Computed values

PBEsol predicts that α-Ta2C in P-3m1 (remark: doubtful) has a mean magnitude of the group velocity on the Fermi surface of 4.046 10⁵ m/s. WC predicts that aluminium (remark: doubtful) has a mean magnitude of the group velocity on the Fermi surface of 14.49 10⁵ m/s. WC gives breithauptite (NiSb) in P63/mmc (at 5 GPa) (remark: doubtful) a mean magnitude of the group velocity on the Fermi surface of 6.337 10⁵ m/s. AM05 gives B2 AlIr in No. 221 (at 2 GPa) a mean magnitude of the group velocity on the Fermi surface of 4.031 10⁵ m/s, a free-carrier plasma energy averaged over all directions of 4.353 eV and a bulk resistivity × MFP, directional mean of 23.37 10⁻¹⁶ Ω m².